Computed values

## Ta9V3Nb2 (space group P1)
v2-sregTM results
theoretical band-gap energy: 0.0 eV

## La2PtSn2 (space group C2/m), (010) surface, 7.0 Å film
BEEF-vdW results
theoretical band-gap energy: 0.0 eV